Simulation summary

the reaction CH2* + O* → CH* + OH* on Mo(111) by rev-vdW-DF2 (remark: this method missed its lab check) => ΔE‡ from the separately adsorbed reactants 0.68 eV
step in which adsorbed CHC(C)O and adsorbed O react to give adsorbed CC(C)O and adsorbed OH on Ru(10$\bar{1}$5) by rev-vdW-DF2 (remark: this method missed its lab check) => ΔE‡ from the separately adsorbed reactants 1.67 eV